{"formula": "copper nickel oxide (CuNiO₄)", "case": "two-dimensional (2D) nanosheet, in-plane εxx = εyy = +2%", "xc": "PET-OMat-S (machine-learned potential)", "energy difference ΔE with respect to the unstrained lattice [meV/atom]": 6.897, "avg. in-plane σ2D (tension > 0) [N/m]": 2.212}
{"formula": "trigonal In₂AlP₂As", "sg": "P3m1", "xc": "DFT (PBEsol)", "polycrystalline shear wave velocity [km s⁻¹]": 2.757, "Debye temperature derived from elastic moduli [K]": 315.2}
{"formula": "FeCoPtNi", "sg": "Pmmm", "xc": "SevenNet-l3i5 (machine-learned potential)", "remark": "without LO-TO splitting", "highest optical phonon frequency at Γ [1/cm]": 256}
{"formula": "Cd2SnO4", "sg": "Fd-3m", "xc": "DFT (r2SCAN)", "computed E_gap [eV]": 0.76}